Computed values

formula, case, functional, remark, result
InMe3 on the adsorbate-free Rh(111) surface, "coverage 1.01 per nm², reacted: split into InCH3 (on Rh) and 2 × CH3 (on Rh), 2 In-C bonds opened", vdW-DF2, -, shortest In-Rh bond length between adsorbate and surface 2.76 Å
gaseous B2H6, name: diborane, CCSD(T)//ωB97X-D3(BJ), not checked against measurements; the ion is at best metastable, "EA (adiabatic, to the rearranged anion) -0.18 eV; VDE of the rearranged anion 2.82 eV"
gaseous Mn(CO)5, name: pentacarbonylmanganese, ωB97M-V//ωB97X-D3(BJ), far from the other functionals, IP_ad 7.08 eV
organosilicate glass (SiCOH) with two methyl groups to three Si (modelled as Si27C18O45H54), "one H2O molecule, at one cell's bottleneck, centred 2.37 Å from the nearest atom of the undisturbed glass, closest contact H to H 2.08 Å, at the transition state", r2SCAN+rVV10, the glass is a bond-switching model; a lower path may be missing, 7th highest harmonic vibrational wavenumber of the guest in the rigid glass 90 1/cm
polar orthorhombic (Pca21) Hf0.5Zr0.5O2 with B on 6.25% of the cation sites and compensating vacancies on 1.56% of the O sites, "zero stress, one Hf15Zr15B2O63 SQS supercell, best unconstrained minimum-energy path found for switching 32 f.u.", r2SCAN+rVV10, -, volume per cation site at the transition state 33.71 Å3; calculated E_gap (at the transition state) 4.27 eV
"bare, unpassivated (100) MgO", "Cl atom (bonded to Mg of the surface) of reacted SiMe3Cl (split into C3H9Si (on O) and Cl (on Mg)), adsorption density 0.71 nm⁻²", r2SCAN on r2SCAN+rVV10 geometries, other products may be lower, "ground-state Bader charge of Cl -0.87 e; net Bader charge of the core-ionized chlorine atom, core-hole charge included -0.01 e; ΔN_Bader of the adsorbate (core-hole state minus ground state, overestimates charge transfer) 0.11"
the second transition state in the aqueous cleavage of the Si-N bond of Si(NHSiH3)(NH2)2-NHSiH3 (a cluster model of silicon nitride) by HF with H3O⁺, "3 further explicit waters, etchant at 1 mol/L, its parts already together, associative path; at this point: Si-O forms", ωB97M-V/SMD//B3LYP-D4, -, WBI of the Si–N bond to the leaving group 0.74; IAO partial charge of the central Si 1.78 e; leaving-nitrogen IAO charge -1.19 e; WBI of the forming Si–O bond 0.12
Pca21-phase ZrO2 doped with 12.5% Y and 6.25% Ge (cation-site basis) and containing 3.12% compensating O vacancies (O-site basis), "fully relaxed (zero stress), one Zr26Y4Ge2O62 SQS realization, single ferroelectric domain, Voigt axes 1 ∥ long lattice vector and 3 ∥ P counted from fluorite", hybrid DFT (HSE06), not checked against measurements; the polar phase is strongly distorted, stiffness tensor element c44 58 GPa; stiffness tensor element c55 56 GPa; stiffness tensor element c66 84 GPa